First-principles data

diamond cubic Si, substitutional Al dopant next to a substitutional N dopant (Al_{Si}–N_{Si}), charge -1, spin 1/2, about Cs symmetry, nucleus: Si with 3 Si at 2.33 Å, with the most spin
functional: r2SCAN on HSE06 geometries
N↑ − N↓ in the atom's Voronoi cell: 0.521 electrons

4H-SiC (space group #186), C vacancy next to a C vacancy (V_{C}–V_{C}), 4H polytype, charge +1, spin 1/2, on the hexagonal site of C and the quasi-cubic site of C, about Cs symmetry, nucleus: Si with 3 C at 1.87 to 1.91 Å and 1 Si at 2.62 Å, with the most spin, mean of 2 alike
functional: DD-PBE0 on HSE06 geometries
N↑ − N↓ in the atom's Voronoi cell: 0.226 electrons

monoclinic HfO2, F dopant on an O site next to a F interstitial (F_{O}–F_{i}), charge +1, spin 1/2, on the O site with 3 Hf at a mean 2.08 Å, about C1 symmetry, nucleus: Hf with 7 O at 2.05 to 2.24 Å, 3.06 Å from the atom with the most spin
functional: PBEsol on HSE06 geometries
remark: a lower, rearranged state exists
N↑ − N↓ in the atom's Voronoi cell: -0.005 electrons

beta-Si3N4 (space group #176), C interstitial (C_{i}), charge +1, spin 1/2, about C1 symmetry, nucleus: Si with 4 N at 1.70 to 1.73 Å, 2.54 Å from the atom with the most spin
functional: DFT-HSE06
N↑ − N↓ in the atom's Voronoi cell: 0.023 electrons
net s-electron spin within the atom's projector augmented-wave sphere: 0.009 electrons
spin-up minus spin-down p occupation in the atom's PAW sphere: 0.014 electrons
d-orbital spin population in the atom's PAW sphere: 0.004 electrons